First-principles data

| formula | system | theory | remark | result |
|---|---|---|---|---|
| initially bare Si(100), with buckled dimers (p(2×2)), after adding 13.5 F per nm² | one impact of a neutral 15 eV Ar atom, incident along the normal, aimed at a point 0.1 Å from the highest atom, which is F, on a line that passes 0.10 Å from F 1.0 Å above the top and 1.01 Å from Si 0.2 Å below the top, slab at 0 K, depths below the host's highest atom, negative above it | r2SCAN molecular dynamics | one trajectory, not a mean | distance from the projectile to the nearest atom at 96.7 fs 2.66 Å; distance from the projectile to the nearest atom at 138 fs 2.69 Å; distance from the projectile to the nearest atom at 180 fs 2.34 Å; distance from the projectile to the nearest atom at 222 fs 3.00 Å; distance from the projectile to the nearest atom at 294 fs 3.57 Å; distance from the projectile to the nearest atom at 330 fs 4.12 Å |
| reorganized amorphous Si₃N₄ network with fluorine and NH present | one impact of a neutral 15 eV Ar atom, normally incident, offset 0.1 Å from the centre of the widest interatomic gap at the top, straight-line path 0.24 Å from the H 1.7 Å below the top and 0.37 Å from the N 2.5 Å below the top, Ts = 0 K, depth positive into the host from its highest atom, negative above | r2SCAN molecular dynamics | one trajectory, not a mean; a learned potential made the glass | distance from the projectile to the nearest atom at 1.3 fs 2.97 Å; distance from the projectile to the nearest atom at 8.8 fs 2.33 Å; distance from the projectile to the nearest atom at 16.3 fs 1.77 Å; distance from the projectile to the nearest atom at 24.3 fs 1.77 Å; distance from the projectile to the nearest atom at 29.4 fs 1.96 Å; distance from the projectile to the nearest atom at 36.6 fs 2.13 Å |